DFT results

According to PBEsol, Sc-substituted polar orthorhombic Hf$_{0.5}$Zr$_{0.5}$O$_{2}$ with Sc on 18.8% of cation sites and 4.69% of the O sites vacant to compensate it (stress-free, one quasi-random Hf13Zr13Sc6O61 cell, single domain, axis 1 the long one and 3 along the polarization as counted from fluorite) (remark: not checked against measurements; the polar phase is strongly distorted; a more distorted form of the stress-free polar phase is lower; uncertain, as one strain is very soft; functionals disagree widely) has a piezoelectric constant d33 of 0.0 pm/V.